{"formula": "rocksalt LaS(001) surface", "sg": "Fm-3m, cubic", "case": "17.4 Å slab", "xc": "GGA-PBE", "density of states within about 0.2 eV of the Fermi level [states/eV per atom]": 0.508}